Crystal; Symmetry; Method; Result
AuSi₂As₄; I4̄2m; r2SCAN; occupied As 4p band center relative to the Fermi level -3.83 eV
InSnSb; P63mc; r2SCAN+rVV10; "occupied Sn 5p band center relative to the Fermi level -3.51 eV; Sb 5s electron count per atom (filled states) 1.6; occupied Sb 5s band center relative to the Fermi level -9.48 eV; Sb 5p electron count per atom (filled states) 3.4; occupied Sb 5p band center relative to the Fermi level -3.12 eV"
La2NiBi4; P-4m2; r2SCAN+rVV10; "occupied Bi 6s band center relative to the Fermi level -10.67 eV; Bi 6p electron count per atom (filled states) 3.4; occupied Bi 6p band center relative to the Fermi level -2.27 eV"
YAg₂Te₃; C2/m; r2SCAN+rVV10; occupied Te 5p band center relative to the Fermi level -2.07 eV
CaY₂CBi; P4/mmm; r2SCAN; occupied Bi 6p band center relative to the Fermi level -3.39 eV
chalcopyrite TlCuS₂; -; r2SCAN; occupied S 3p band center relative to the Fermi level -3.84 eV
La₃SnS₂; Immm; r2SCAN+rVV10; "occupied Sn 5p band center relative to the Fermi level -1.46 eV; S 3p electron count per atom (filled states) 4.6; occupied S 3p band center relative to the Fermi level -4.28 eV"
La3Sb2Te; P-3m1; r2SCAN+rVV10; "occupied Sb 5p band center relative to the Fermi level -2.32 eV; Te 5s electron count per atom (filled states) 1.6; occupied Te 5s band center relative to the Fermi level -12.08 eV; Te 5p electron count per atom (filled states) 4.5; occupied Te 5p band center relative to the Fermi level -3.84 eV"